DFT results

Task: estimate the r²SCAN result for the monoclinic MgNiIr5CdB2 (102) surface (space group P2/m) (no spin).
Answer: surface energy 2.14 J/m²

Task: estimate the r²SCAN result for the trigonal ZnTiN2 (11-22) surface (space group P3m1).
Answer: surface energy 1.67 J/m²

Task: estimate the r2SCAN+rVV10 result for the orthorhombic Mg2CdS3 (310) surface (space group Cmc21).
Answer: surface energy 0.66 J/m²

Task: estimate the r²SCAN result for the hexagonal MgHf3N4 (10-11) surface (space group P63/mmc).
Answer: surface energy 2.13 J/m²

Q: What does r2SCAN+rVV10 give for the cubic VTc2As (211) surface (space group Fm-3m)?
A: The surface energy is 2.39 J/m².

Task: estimate the r²SCAN result for the monoclinic Mg3Zn5Hf4O16 (001) surface (space group P2) (remark: may be polar).
Answer: surface energy 1.87 J/m²

Task: estimate the r²SCAN result for the hexagonal Ba2Si (11-21) surface (space group P-62m).
Answer: surface energy 0.51 J/m²

Task: estimate the r²SCAN result for the orthorhombic Ti4GaN2 (023) surface (space group Cmcm).
Answer: surface energy 2.12 J/m²

Q: What does r²SCAN give for the (101) surface of BiMgO(PO4) (space group P21/c)?
A: The surface energy is 0.76 J/m².

Task: estimate the r2SCAN+rVV10 result for the orthorhombic CdZn2Sn3N6 (310) surface (space group Pna21) (remark: may be polar).
Answer: surface energy 1.69 J/m²

Task: estimate the r2SCAN+rVV10 result for the tetragonal KLiAgSbSe4 (100) surface (space group I-4).
Answer: surface energy 0.32 J/m²

Task: estimate the r2SCAN+rVV10 result for the orthorhombic HgV2O6 (001) surface (space group Pbca).
Answer: surface energy 0.56 J/m²

Task: estimate the r2SCAN+rVV10 result for the trigonal Ga2GeTe2 (10-12) surface (space group P-3m1).
Answer: surface energy 0.68 J/m²

Task: estimate the r2SCAN+rVV10 result for the (010) surface of LiGaSe2 (space group Pmc21).
Answer: surface energy 0.32 J/m²

Task: estimate the r²SCAN result for the cubic BeAl2O4 (310) surface (space group Fd-3m) (remark: may be polar).
Answer: surface energy 2.07 J/m²

Q: What does r²SCAN give for the (100) surface of Cd6TiO8 (space group Fm-3m)?
A: The surface energy is 0.74 J/m².

Q: What does r²SCAN give for the monoclinic Zn20Al19Sb3As20S18 (110) surface (space group Cm)?
A: The surface energy is 0.82 J/m².

Q: What does r²SCAN give for the (30-1) surface plane of monoclinic Lu12Zr10O34(BO4)(PO4) (space group Cm) (remark: may be polar)?
A: The surface energy is 1.21 J/m².

Task: estimate the r2SCAN+U result for the calcite-type FeBO3 (10-14) surface.
Answer: surface energy 0.86 J/m²

Q: What does r²SCAN give for the monoclinic PtIn (010) surface (space group C2/m)?
A: The surface energy is 1.09 J/m².

Task: estimate the r²SCAN result for the rhombohedral LaLuO3 (02-21) surface (space group R-3).
Answer: surface energy 0.88 J/m²

Q: What does r²SCAN give for the hexagonal HfIrAs (11-21) surface (space group P-62m)?
A: The surface energy is 0.92 J/m².

Q: What does r²SCAN give for the monoclinic Y3ScAl4O12 (121) surface (space group Pm)?
A: The surface energy is 1.71 J/m².

Task: estimate the r²SCAN result for the orthorhombic LiTl11Pa4F32 (111) surface (space group Imm2).
Answer: surface energy 0.15 J/m²